Simulation summary

The initial uptake of bis(ethylbenzene)molybdenum after the inhibitor pyridine (100 Pa; a full layer wherever it stays) on bare Mo(110) versus amorphous Si3N4 with 4.3 NH2 and 4.3 NH per nm² (precursor at 10 Pa) was studied in transition-state theory on optB88-vdW//r2SCAN+rVV10 (no better than guessing on published processes) (remark: r2SCAN+rVV10 missed its lab check on sticking probabilities; first steps on ideal surfaces, not a film's selectivity; one patch of a glass that a learned potential made; the slab has a lower form; this approach missed its lab check on selectivity; uptake on Mo(110) may be too high; uptake on Si3N4 is rough), where its orders of magnitude by which uptake on Mo(110) is faster than on Si3N4 at 150 °C equals -1.9, its orders of magnitude by which uptake on Mo(110) is faster than on Si3N4 at 250 °C equals -1.4 and its orders of magnitude by which uptake on Mo(110) is faster than on Si3N4 at 350 °C equals -1.0.